Simulation summary

Q: What does RPBE on rescaled r2SCAN geometries give for an isolated 0.73 nm thick (111) slab of Mo (Im-3m, cubic) (8 atomic planes, ordered array of 5.8 F adatoms per nm² on the upper surface, at 300 K, current flow in the [1-21] direction) (remark: not checked against measurements)?
A: The ballistic conductance per unit width is 5.79 G₀/nm, the Sharvin conductance per unit cross section GSh/A is 0.613 ×10¹⁵ S/m², the ballistic conductance per area normalized to the bulk value is 0.506, the (σ/τ)/(σ/τ)_bulk at equal constant τ is 0.158 and the ballistic conductance relative to the clean film along the same crystal direction is 0.805.